Simulation summary

1. face-centered cubic Sn(111) slab, slab thickness = 8.2 Å: LDA surface energy per unit area 0.48 J/m² [measured: Sn (I41/amd): mean surface energy = 0.685 J/m² (solid-vapour, at the melting point)]
2. AgAl(11-20) slab [P-6m2], slab thickness = 10.2 Å: MS2 (remark: doubtful: it includes the strain energy of another functional's geometry) surface energy per unit area 1.13 J/m²
3. tistarite (Ti<sub>2</sub>O<sub>3</sub>), (10-11) surface plane, slab thickness = 4.2 Å: BLYP (remark: doubtful: it includes the strain energy of another functional's geometry) surface energy per unit area 1.24 J/m²
4. Co2CrSi [Fm-3m], (110) surface, 4.0 Å film: PET-OMat-S (machine-learned potential) surface energy per unit area 2.17 J/m²
5. Ca<sub>2</sub>N(11-20) slab [R-3m], slab thickness = 7.1 Å: PBEsol surface energy per unit area 0.84 J/m²
6. Ni<sub>2</sub>GaAs(100) slab [Pmn2<sub>1</sub>], slab thickness = 3.5 Å: PET-OMat-S (machine-learned potential) surface energy per unit area 0.92 J/m²
7. MgCdO2 [P4/mmm], (110) surface, 6.9 Å film: PBE surface energy per unit area 0.49 J/m²
8. ordered Ga<sub>0.5</sub>Al<sub>0.5</sub>P(11-20) slab [P3m1], slab thickness = 5.8 Å: PET-MAD-S 1.6 (machine-learned potential) surface energy per unit area 0.91 J/m²